DFT results

compound	space group	system	method	remark	zero-phonon line for hole capture in charge state 0 [eV]	relaxation energy for hole capture in charge state 0 [eV]	avg. phonon energy (h⁺ capture at q = 0) [meV]	lower bound on the Huang–Rhys factor S for hole capture in charge state 0	classical barrier ΔEb for non-radiative hole capture in the 0 charge state [eV]	vertical emission energy for radiative hole capture by the 0 state [eV]
h-BN	P63/mmc	interstitial Zn	HSE06	a lower state may be missing; this method missed its lab check on levels	2.97	0.66	78	8.5	2.00	2.31